Computed values

| compound | method | remark | static dielectric constant |
|---|---|---|---|
| a-Zr-Ti-Pb-Hf-O (cation ratio Zr:Ti:Pb:Hf = 45:30:20:5) | DFT (r2SCAN) | a learned potential made the glass | 23.0 |
| amorphous germanium-antimony-tellurium-sulfur (15 at.% Ge, 22 at.% Sb, 13 at.% Te and 50 at.% S) | DFT (r2SCAN) | a learned potential made the glass | 15.3 |
| a-Si35.6Al2.8B2O22.1N37.5 | DFT (r2SCAN) | a learned potential made the glass | 7.22 |
| amorphous silver-silicon-sulfur (16 at.% Ag, 26 at.% Si and 58 at.% S) | DFT (r2SCAN) | a learned potential made the glass | 8.95 |
| a-Si30.5B9.1O32N28.4 | DFT (r2SCAN) | a learned potential made the glass | 5.57 |
| amorphous silver-germanium-silicon-sulfur (20 at.% Ag, 19 at.% Ge, 11 at.% Si and 50 at.% S) | DFT (r2SCAN) | a learned potential made the glass | 13.8 |
| amorphous germanium-tellurium-selenium (16 at.% Ge, 34 at.% Te and 50 at.% Se) | DFT (r2SCAN) | a learned potential made the glass | 14.9 |
| amorphous C45Si26B20N9 at 2.850 g/cm³ | DFT (r2SCAN) | a learned potential made the glass | 14.4 |
| a-Al16.1Y10.9Si10.5B6.1O28.2N28.2 | DFT (r2SCAN) | a learned potential made the glass | 11.8 |
| a-Si-Y-Al-B-O (cation ratio Si:Y:Al:B = 45:29:17:9) | DFT (r2SCAN) | a learned potential made the glass | 8.42 |
| amorphous Zn52Ge21W20Si7 oxide | DFT (r2SCAN) | a learned potential made the glass | 10.3 |
| amorphous Si65Mg35 oxynitride with 50% N | DFT (r2SCAN) | a learned potential made the glass | 8.85 |